Simulation summary

At the LAK on r2SCAN geometries level, an O atom (bonded to 1 In and 2 Ga at 1.83 to 2.22 Å) in low-density a-InGaZnO4 (ρ = 5.53 g/cm³) (pristine structure from quench run 3) (remark: such values missed their lab check; a learned potential made the glass) shows a NQCC C_Q for ¹⁷O of 4.22 MHz.